DFT results

Compound & System & Method & Remark & Result \\
\hline
4-layer stack of H-MoTe2 in AbA BcB AbA BcB stacking & stacking notation starts at the bottom, capitals mark anions & r2SCAN+rVV10 & - & van der Waals gap between the facing atomic planes of layers 1 and 2 from the bottom 3.569 angstrom; van der Waals gap between the facing atomic planes of layers 2 and 3 from the bottom 3.565 angstrom; van der Waals gap between the facing atomic planes of layers 3 and 4 from the bottom 3.570 angstrom \\
4-layer WS2 with AbA CaC BcB CbC stacking & stacking notation starts at the bottom, capitals mark anions & rev-vdW-DF2 & not checked against measurements & van der Waals gap between the facing atomic planes of layers 1 and 2 from the bottom 3.051 angstrom; van der Waals gap between the facing atomic planes of layers 2 and 3 from the bottom 3.050 angstrom; van der Waals gap between the facing atomic planes of layers 3 and 4 from the bottom 3.057 angstrom \\
5-layer stack of MoS2 in AbA CaC BcB CbC BaB stacking & stacking notation starts at the bottom, capitals mark anions & LDA & not checked against measurements & van der Waals gap between the facing atomic planes of layers 1 and 2 from the bottom 2.893 angstrom; van der Waals gap between the facing atomic planes of layers 2 and 3 from the bottom 2.897 angstrom; van der Waals gap between the facing atomic planes of layers 3 and 4 from the bottom 2.929 angstrom; van der Waals gap between the facing atomic planes of layers 4 and 5 from the bottom 2.895 angstrom \\
WS2-on-WS2-on-MoS2 trilayer whose bottom, middle and top layers occupy AbA, CaC and AcA sites & stacking notation starts at the bottom, capitals mark anions, common in-plane lattice imposed on the layers & LDA & not checked against measurements & van der Waals gap between the facing atomic planes of layers 1 and 2 from the bottom 2.912 angstrom; van der Waals gap between the facing atomic planes of layers 2 and 3 from the bottom 2.948 angstrom \\
a 3-layer stack of GaS in AbbA BaaB AbbA stacking & sites lettered from the bottom, anions in capitals & optB86b-vdW & not checked against measurements & van der Waals gap between the facing atomic planes of layers 1 and 2 from the bottom 3.146 angstrom; van der Waals gap between the facing atomic planes of layers 2 and 3 from the bottom 3.146 angstrom \\
4-layer stack of InSe in AbbA CaaC AbbA BccB stacking & stacking notation starts at the bottom, capitals mark anions & LDA & not checked against measurements & van der Waals gap between the facing atomic planes of layers 1 and 2 from the bottom 2.868 angstrom; van der Waals gap between the facing atomic planes of layers 2 and 3 from the bottom 2.868 angstrom; van der Waals gap between the facing atomic planes of layers 3 and 4 from the bottom 2.867 angstrom \\
multilayer WSe2 (N = 4 layers) in AbA/BcB/CaC/AbA registry & stacking notation starts at the bottom, capitals mark anions & optB86b-vdW & not checked against measurements & van der Waals gap between the facing atomic planes of layers 1 and 2 from the bottom 3.197 angstrom; van der Waals gap between the facing atomic planes of layers 2 and 3 from the bottom 3.198 angstrom; van der Waals gap between the facing atomic planes of layers 3 and 4 from the bottom 3.198 angstrom \\
4-layer stack of BN in Ab Bc Ca Ac stacking & stacking notation starts at the bottom, capitals mark anions & r2SCAN+rVV10 & - & van der Waals gap between the facing atomic planes of layers 1 and 2 from the bottom 3.277 angstrom; van der Waals gap between the facing atomic planes of layers 2 and 3 from the bottom 3.267 angstrom; van der Waals gap between the facing atomic planes of layers 3 and 4 from the bottom 3.289 angstrom \\